Simulation summary

Crystal	Symmetry	Case	Method	Remark	Result
HfN	Fm-3m, #225	Ti_i center	r2SCAN meta-GGA	-	q_Bader(Ti) 0.99 e; Ti site moment, m(Ti) 0.0 μ_B; relaxation volume ΔV_rel 22.4 Å³; minimum Ti-N distance 1.99 angstrom; minimum Ti-Hf distance 2.13 angstrom
formation of the Ga(NCO)2⁺/NCO⁻ ion pair in electron collisions with free Ga(NCO)3 molecules	-	-	PBE0-D3(BJ)//ωB97X-D3(BJ)	not checked against measurements	thermochemical reaction threshold ΔE(0 K) 8.77 eV
N2O adsorbed on Ru(0001) precovered with 1.3 hfac per nm²	-	1.59 nm² cell, hfac: hexafluoroacetylacetonate	rev-vdW-DF2	this method missed its lab check on clean surfaces	chemisorption or physisorption energy (negative if bound) -1.20 eV
vacancy-compensated Al-doped Pca2₁ Hf0.5Zr0.5O2, Al on 6.25% of cation sites and vacancies on 1.56% of O sites	-	polar-phase (001) in-plane lattice, ε∥ = -3%, this phase in its lowest-energy epitaxial orientation, single quasirandom Hf15Zr15Al2O63 supercell	DFT-LDA	not checked against measurements	pseudocubic lattice parameter, shortest axis 4.828 angstrom; intermediate edge length of the pseudocubic cell 5.023 angstrom; longest pseudocubic lattice parameter 5.238 angstrom